DFT results

At the r2SCAN+rVV10 level, Hf(SCN)2S [C2/m] shows a density of 3.19 g/cm³, an energy above competing phases of 316 meV/atom and a cohesive energy of 5.51 eV/atom.